Calculated properties

According to PBE0-D3(BJ), gaseous HfCl3(OPh) has a Hf-Cl distance (centre to ligand) of 2.320 Å, a Hf-O distance (centre to ligand) of 1.876 Å, an intrinsic atomic orbital charge on the central Hf of 1.33 e and a Bader charge on the central Hf of 2.50 e.
At the BEEF-vdW on rev-vdW-DF2 geometries level, an ordered monolayer of the alcohol C18H38O (R-OH → RO* + H*, R = octadecyl, H* on a surface anion) on pristine (101) face of TiO2 in the anatase structure (grafting density 3.45 molecules/nm², 2 per simulation cell) (remark: this kind of calculation missed its lab check; such changes were mostly too negative; protons moved, so the layer isn't quite the equation's product) shows a change in work function on coating (the step in the vacuum level, with no band bending) of -1.71 eV.